Compound & System & Functional & Yttrium–oxygen separation along the bond to the leaving group [Å] & Magnitude of the unstable-mode frequency [1/cm] & Y-O distance (forming bond) [Å] & Entering group–reaction centre–leaving group angle [degrees] \\
\hline
first transition state for aqueous cleavage of the Y-O bond in YF2(H2O)-OY(OH)2(H2O), a cluster model of Y2O3, by H2O2 with its O-O bond intact & 3 further explicit waters, etchant at 1 mol/L, a path on which the metal first binds the new group; at this point: Y-O forms & B3LYP-D4/C-PCM & 2.261 & 99 & 2.992 & 71 \\